Calculated properties

formula & space group & system & functional & remark & isotropic hyperfine constant a of yttrium-89 [MHz] & ⁸⁹Y dipolar hyperfine coupling constant T (A∥ = A$_{iso}$ + 2T) [MHz] \\
\hline
cubic yttrium sesquioxide & Ia$\bar{3}$, #206 & Sb atom occupying an Y lattice site, charge +1, spin 1/2, on the Y site with 6 O at a mean 2.28 Å, about C3 symmetry, nucleus: Y with 6 O at 2.24 to 2.33 Å, 4.01 Å from the atom with the most spin, mean of 3 alike & HSE06 hybrid DFT & this charge is never the stable one; the isotropic part lacks core polarization & -2.24 & -0.31 \\